According to rev-vdW-DF2//r2SCAN+rVV10, CH3 adsorbed on bare monoclinic ZrO2(-111) (coverage 0.75 per nm², intact) (remark: not checked against measurements) has an adsorbate binding energy E<sub>b</sub> (more negative = stronger binding) of -0.45 eV. According to DFT-r2SCAN, Ni at the coincidence interface of Rh(111) with Ta-terminated WC-type TaN(0001) (one solute atom per 1.00 nm², matched at 16:13 surface cells, rotated by 13.9°, TaN strained by 1.5% and 1.5%) (remark: not checked against measurements; an idealized interface, with no sites tried inside the TaN; the host has moments that may be an artifact; the conductor would break within itself first) has a surface segregation energy E<sub>seg</sub>^surf relative to substitution in bulk Rh, solute on the TaN fracture surface (negative if bound) of -0.49 eV. According to DD-PBE0 on HSE06 geometries, the Be<sub>Al</sub>–Be<sub>Al</sub> center in AlN (charge -1, spin 1/2, about Cs symmetry, nucleus: N with 4 Al at 1.88 to 1.91 Å, 2.89 Å from the atom with the most spin, mean of 2 alike) has an isotropic hyperfine parameter A<sub>iso</sub> of ¹⁴N of 3.39 MHz, a dipolar hyperfine coupling T of ¹⁴N (A∥ = A<sub>iso</sub> + 2T) of 1.84 MHz, a quadrupolar coupling constant C<sub>Q</sub> for nitrogen-14 of 0.11 MHz and a site spin magnetisation (Voronoi-cell integration) of 0.031 electrons. At the DFT-HSE06 level, N on O's site next to interstitial H in theta-Al2O3 in C2/m (charge +1, spin 1/2, on the O site with 3 Al at a mean 1.79 Å, about C1 symmetry, nucleus: O with 3 Al at 1.75 to 1.89 Å, 2.6 Å from the atom with the most spin) (remark: this charge is never the stable one) shows an atomic p spin population ρ<sub>p</sub> (PAW sphere) of 0.046 electrons. According to LC-ωPBE-D3(BJ)/SMD//B3LYP-D4, the scission by aqueous HF<sub>2</sub>⁻ of the Sn–N bond in a SnF<sub>3</sub>-NHSn(OH)<sub>3</sub> cluster modeling the oxidized surface of tin nitride (with 3 extra explicit water molecules and 1 M etchant, route where the new group first attaches to the metal) (remark: this method missed its lab check; the change with temperature is unreliable; the metal has fewer neighbors than in many solids, so may react far more easily than its film; the metal may hold too few waters; ωB97M-V's barriers on metals are below measured ones; forms with a further bridge, which can be much lower, were left out) has a log10 of the Eyring rate constant per bond (s⁻¹) at 80 °C and 1 M etchant of -4.5. At the DFT-r2SCAN level, an In atom (bonded to 5 O and 1 H; to 5 O without the defect; 2.10 Å from the defect) at interstitial H (charge -1; as H on metal; nearest metals Ga at 1.8 Å, In at 2.0 Å, In at 2.1 Å, Ga at 3.0 Å and Ga at 3.6 Å) in In-Ga-O in the amorphous phase (In:Ga at. ratio 1:2) (remark: not checked against measurements; a learned potential made the glass; usually not the lowest form at this charge; without the cell's charged background, about 0.2 eV higher per unit of positive charge; with the core hole its sign may differ) shows an initial-state ΔBE(In 1s) vs. the In mean in the defect-free film of 0.35 eV and a change in the atom's initial-state In 1s binding energy on introducing the defect of 0.36 eV. According to r2SCAN+rVV10, vanadium (V, which isn't a vacancy) on Sb's site in BiSbTe3 in P2/m (an ordered alloy) has a d<sub>min</sub>(V–Te), q = 0 of 2.81 Å, a V displacement from the ideal lattice site, charge state 0 of 0.16 Å, a d<sub>min</sub>(V–Te), q = -1 of 2.85 Å and a V displacement from the ideal lattice site, charge state -1 of 0.18 Å. At the PBEsol ΔSCF on r2SCAN+rVV10 geometries level, a Mo atom (in a molecule with no bond to the surface; bonded to 4 N) of intact adsorbed Mo(NtBu)2(NMe2)2 on α-cristobalite SiO<sub>2</sub>(101) slab with single (Q3) silanols at a coverage of 4.9 nm⁻² (at a coverage of 0.61/nm²) (remark: its lab check passed, but had no case like this; its calibration, in a metal, may not carry over; less sure for a transition metal in a compound) shows a Mo 3d5/2 BE (vs. E<sub>vac</sub> of the adsorbate-free surface, one-point calibration to experiment) of 235.68 eV.